Computed values

Q: What does DD-RSH-CAM with spin-orbit coupling give for CdIn<sub>2</sub>GeN<sub>4</sub> (I-42m)?
A: The calculated difference between the lowest direct and fundamental band gaps (E<sub>dir</sub> − E<sub>g</sub>) in DD-RSH-CAM is 0.00 eV.

Q: What does DD-RSH-CAM with spin-orbit coupling give for RaHfN2 (Pna21)?
A: The calculated difference between the lowest direct and fundamental band gaps (E<sub>dir</sub> − E<sub>g</sub>) in DD-RSH-CAM is 0.00 eV.

Q: What does DD-RSH-CAM with spin-orbit coupling give for AlTaN<sub>2</sub> (P6<sub>3</sub>mc)?
A: The calculated difference between the lowest direct and fundamental band gaps (E<sub>dir</sub> − E<sub>g</sub>) in DD-RSH-CAM is 0.29 eV.

Task: estimate the DD-RSH-CAM with spin-orbit coupling result for NaNbO<sub>3</sub> (P2<sub>1</sub>2<sub>1</sub>2<sub>1</sub>).
Answer: calculated difference between the lowest direct and fundamental band gaps (E<sub>dir</sub> − E<sub>g</sub>) in DD-RSH-CAM 0.00 eV